Simulation summary

| crystal | case | theory | remark | quadrupole coupling C_Q of ⁷¹Ga [MHz] |
|---|---|---|---|---|
| low-density a-InGaZnO4 (ρ = 5.24 g/cm³) | Ga atom (bonded to 4 O at 1.82 to 1.87 Å) (the 2nd highest in coupling of 3 such), quenched sample no. 4, free of defects | r2SCAN with semicore states | such values missed their lab check; a learned potential made the glass | 15.9 |